Crystal  Symmetry  Case  Functional  Remark  Result
LiSc2Ga2  P4/mbm  -  DFT-PBEsol  -  density of states within about 0.4 eV of the Fermi level 0.751 states/eV per atom
Mn3Ni2Si  Fd-3m  -  AM05  -  density of states within about 0.4 eV of the Fermi level 0.770 states/eV per atom; spin polarisation near the Fermi level -26.45 %; largest spin moment on one atom 3.279 μB
monoclinic Au<sub>3</sub>Pd<sub>2</sub>Sb<sub>2</sub>Si<sub>3</sub>  No. 10  -  DFT-PBE  -  density of states within about 0.4 eV of the Fermi level 0.351 states/eV per atom
tetragonal Sc<sub>2</sub>PCl<sub>3</sub>  No. 123  -  DFT-PBE  doubtful  density of states within about 0.4 eV of the Fermi level 0.289 states/eV per atom
rhombohedral NiPtTe<sub>2</sub>  No. 160  -  DFT-PBE  -  density of states within about 0.4 eV of the Fermi level 0.515 states/eV per atom
LaB6  Pm-3m  neutral O interstitial, 28-atom cell  DFT-PBE  -  density of states within about 0.4 eV of the Fermi level 0.141 states/eV per atom
rhombohedral Rh<sub>2</sub>CuN<sub>2</sub>Cl<sub>2</sub>  No. 160  neutral Cu on the Rh site (site 2 of 2), 28-atom host supercell  DFT-PBE  -  density of states within about 0.4 eV of the Fermi level 0.499 states/eV per atom
orthorhombic Pt<sub>2</sub>Pd<sub>2</sub>GeSn  No. 47  -  DFT (r2SCAN)  -  density of states within about 0.4 eV of the Fermi level 0.277 states/eV per atom
hexagonal SnAlCu<sub>2</sub>  No. 187  neutral Cu on the Sn site, 32-atom host supercell  DFT (LDA)  -  density of states within about 0.4 eV of the Fermi level 0.372 states/eV per atom
trigonal Ge<sub>2</sub>SiC  No. 156  neutral vacancy on the Ge sublattice (next to 1 C), 32-atom host supercell  DFT-PBEsol  -  density of states within about 0.4 eV of the Fermi level 0.162 states/eV per atom
Co3Pt3Ni2  R3m  Cu substituting for Pt (next to 3 Ni and 9 Pt), 8.33% Cu  DFT-PBE  -  density of states within about 0.4 eV of the Fermi level 1.227 states/eV per atom; spin polarisation near the Fermi level -60.06 %; net spin moment of the cell 29.15 μB; largest spin moment on one atom 1.972 μB
trigonal W<sub>3</sub>TaS<sub>4</sub>Se<sub>4</sub>  No. 156  neutral O at an interstitial site, 36-atom host supercell  DFT (LDA)  -  density of states within about 0.4 eV of the Fermi level 0.196 states/eV per atom
orthorhombic WTaN<sub>2</sub>  No. 44  neutral vacancy on the Ta sublattice, 32-atom host supercell  DFT-PBE  -  density of states within about 0.4 eV of the Fermi level 0.261 states/eV per atom
NiSiAs  F-43m  Ga substituting for Si, 1 in 8  DFT-PBE  -  density of states within about 0.4 eV of the Fermi level 0.525 states/eV per atom
monoclinic SnHfSe<sub>2</sub>Te<sub>2</sub>  No. 6  neutral vacancy on the Se sublattice (next to 1 Hf and 2 Sn), 24-atom host supercell  r²SCAN+D3(BJ)  -  density of states within about 0.4 eV of the Fermi level 0.267 states/eV per atom
Hf2TiN3  P-3m1  neutral Hf vacancy (site 1 of 2), 48-atom cell  LAK  -  density of states within about 0.4 eV of the Fermi level 0.309 states/eV per atom
1T-TaSe<sub>2</sub>  No. 164  In substituting for Ta, doped at 1 in 9, biaxially strained by -3% in the (0001) plane  DFT (r2SCAN)  -  density of states within about 0.4 eV of the Fermi level 0.478 states/eV per atom
B2 RuTi  -  neutral vacancy on the Ti sublattice, 32-atom host supercell  DFT (LDA)  -  density of states within about 0.4 eV of the Fermi level 0.393 states/eV per atom
hexagonal Mo<sub>5</sub>W<sub>3</sub>N<sub>8</sub>  No. 187  S substituting for N (site 4 of 4), S doping level: 12.5%  BLYP  -  density of states within about 0.4 eV of the Fermi level 0.503 states/eV per atom
Ti2ZrCN2  I4/mmm  -  DFT-PBEsol  -  density of states within about 0.4 eV of the Fermi level 0.372 states/eV per atom
orthorhombic Ir<sub>2</sub>GeSi  No. 25  -  DFT-PBE  -  density of states within about 0.4 eV of the Fermi level 0.451 states/eV per atom
rhombohedral IrMo  No. 166  neutral C at an interstitial site, 32-atom host supercell  r²SCAN+SOC  -  density of states within about 0.4 eV of the Fermi level 0.786 states/eV per atom
TiMoS2Se2  P3m1  -  PBE+D3(BJ)  -  density of states within about 0.4 eV of the Fermi level 0.243 states/eV per atom
rhombohedral NiCoGe<sub>2</sub>Si<sub>2</sub>  No. 160  -  DFT-PBE  -  density of states within about 0.4 eV of the Fermi level 0.262 states/eV per atom
hexagonal Ni<sub>3</sub>Pd<sub>3</sub>GeSi<sub>2</sub>  No. 174  -  DFT-PBEsol  -  density of states within about 0.4 eV of the Fermi level 0.255 states/eV per atom
monoclinic Ge<sub>11</sub>Si<sub>4</sub>C  No. 6  neutral vacancy on the Ge sublattice (site 7 of 11), 32-atom host supercell  GFN1-xTB (tight binding)  -  density of states within about 0.4 eV of the Fermi level 0.234 states/eV per atom
monoclinic Si<sub>7</sub>C  No. 12  -  GFN1-xTB (tight binding)  -  density of states within about 0.4 eV of the Fermi level 0.119 states/eV per atom
hexagonal MoNiP<sub>2</sub>  No. 194  -  DFT (r2SCAN)  -  density of states within about 0.4 eV of the Fermi level 0.303 states/eV per atom
La3Al11  C2/m  Y substituting for La (site 2 of 2), 1 in 6  DFT-PBE  -  density of states within about 0.4 eV of the Fermi level 0.336 states/eV per atom
tetragonal In<sub>5</sub>AlY<sub>2</sub>  No. 139  -  optB88-vdW  -  density of states within about 0.4 eV of the Fermi level 0.428 states/eV per atom
orthorhombic TiZrH<sub>2</sub>  No. 47  neutral H interstitial, 32-atom host supercell  DFT-PBEsol  -  density of states within about 0.4 eV of the Fermi level 0.584 states/eV per atom
monoclinic Ni<sub>7</sub>PdGe<sub>4</sub>Si<sub>4</sub>  No. 6  -  AM05  -  density of states within about 0.4 eV of the Fermi level 0.305 states/eV per atom